crystal; space group; case; theory; remark; result
ZnNiY2O6; C2/m, #12; -; DFT-PBEsol; -; electron effective mass m* 1.66 m₀
PtGe3Ni2Si3; Amm2, #38; at 4 GPa; DFT (r2SCAN); -; "lattice parameter a 3.767 Å; b lattice parameter 10.49 Å; cell length c 6.561 Å; crystal density 7.871 g/cm^3; mean nearest-neighbour (NN) spacing 2.415 Å; shortest Ni nearest-neighbour distance 2.379 Å"
Ta4N5; I4/m, #87; -; DFT (LDA); -; DOS near EF (about ±0.2 eV) 0.177 states/eV per atom
HF3; P21/m, #11; -; HSE06+D3(BJ); -; theoretical band gap 5.74 eV
Ga2Sc2YN5; R3m, #160; -; DFT (r2SCAN); -; "crystal density 5.720 g/cm^3; mean nearest-neighbour (NN) spacing 2.222 Å; lattice parameter a 3.185 Å; cell length c 38.48 Å; mean distance d_avg of the 6 nearest atoms from the Ga site 2.187 Å"
Sn2Ca3GeF18; R32, #155; on the lattice of Sr3Sn2GeF18; GW (G0W0 from r2SCAN); -; "theoretical smallest direct gap 9.788 eV; median energy of optical excitations 18.43 eV"
AlSiGe2C3N; Pm, #6; -; r2SCAN+D3(BJ)-ATM; -; ΔHf -0.24 eV atom⁻¹
SnPt2Se6; C2/m; -1% uniaxial strain along [010]; HSE06+D3(BJ); -; theoretical band gap 1.00 eV
Rh6NdGe4; P-6m2, #187; at 16 GPa; DFT-PBEsol; -; "reflectance (589 nm) 53.14 %; RI at 193 nm 1.957; k (193 nm) 1.954"
WHf6Si; Pm-3, #200; -; MS-PBEl; -; V/N 19.5 A^3/atom
Zr2Mn2CSi2; I4/mmm, #139; -; DFT-PBEsol; -; magnetization M 0.26 μB per atom
NbHfS4; P-3m1, #164; +0.8% uniaxial strain along [1-100]; rVV10; -; "DOS near EF (about ±0.4 eV) 0.382 states/eV per atom; E_strain 0.557 meV per atom; uniaxial stress σ (positive in tension) 1.035 GPa"
SrZrO3; Cmcm; at 2.5 GPa; hybrid DFT (HSE06); -; theoretical smallest direct gap 5.146 eV
V5Ba5O14; P-3m1, #164; at 4 GPa; PET-OMat-S (machine-learned potential); -; V/N 14.6 A^3/atom
Sc2Rh6B; Fm-3m; -; DFT (r2SCAN); -; V/N 14.1 A^3/atom
AlCuPt2; Pmmm, #47; -; DFT-PBEsol; -; V/N 13.6 A^3/atom
Ta2Ir3Co3; Pm; -; DFT-PBEsol; -; "reflectance (589 nm) 58.57 %; RI at 589 nm 4.801; k (589 nm) 3.563; RI at 193 nm 1.383; k (193 nm) 2.530"
TlCs4Sb3; Pmm2, #25; on the lattice of Cs4TlBi3; SG4; -; theoretical band gap 0.00 eV
NiRh4Si2; R-3m, #166; -; DFT (r2SCAN); -; "DOS near EF (about ±0.2 eV) 0.721 states/eV per atom; Voigt–Reuss–Hill shear modulus 96.12 GPa; Young's modulus (Voigt–Reuss–Hill average) 254.0 GPa; elastic stiffness c11 362.0 GPa; elastic stiffness c12 192.2 GPa; elastic stiffness c13 164.9 GPa"
MgZn3STe3; Amm2; -1% uniaxial strain along [100]; BLYP; doubtful: the differences between the cells may be largely numerical noise or rounding; electron effective mass m* 0.11 m₀
SnGe12Si; R3m, #160; -; DFT (r2SCAN); -; V/N 23.4 A^3/atom
V2Cr2SrO8; P1, #1; -; PBE+U; -; V/N 13.0 A^3/atom
ordered SnCdSe0.25S0.25Te1.5; P-1, #2; -; WC; doubtful: it includes the strain energy of another functional's geometry; ΔHf -0.33 eV atom⁻¹
L-cysteine form I (C3H7NO2S); -; -; r2SCAN+D3(BJ)-ATM; doubtful; direction-averaged hole mass mh (harmonic mean) 8.917 m₀
Nb3TiP4; Pmm2, #25; -; DFT-PBEsol; -; ΔHf -0.92 eV atom⁻¹
W2CoRh; P1; P1 order with 67% unlike pairs; r2SCAN+rVV10; -; DOS near EF (about ±0.4 eV) 0.783 states/eV per atom
ordered NbMo0.5W0.5Se4; Pm, #6; -2% biaxial strain in the (001) plane; r2SCAN+D3(BJ); doubtful: the cells may differ in a second way, such as a distortion that only some of them made, so their differences needn't come from the stated change; DOS near EF (about ±0.4 eV) 0.401 states/eV per atom
Ca2Al2Se3Te2; P-3m1; -; DD-r2SCANH; -; theoretical band gap 2.99 eV
Ag2MgTeSe4; Imma, #74; -; DFT-PBEsol; -; DOS near EF (about ±0.4 eV) 0.344 states/eV per atom
Re2Ba6N6O; R-3, #148; +1.6% biaxial strain in the (0001) plane; BLYP; -; magnetization M 0.00 μB per atom
Mn2LaBaS5; P4/mmm, #123; at 2 GPa; DFT-PBEsol; -; V/N 20.6 A^3/atom
CuAgNiCo; Pmm2, #25; -; r2SCAN+rVV10; -; "DOS near EF (about ±0.2 eV) 0.672 states/eV per atom; ⟨vF⟩ 4.021 10⁵ m/s; spin polarisation in the vicinity of the Fermi level -57.65 %; maximum local spin moment 2.050 μB"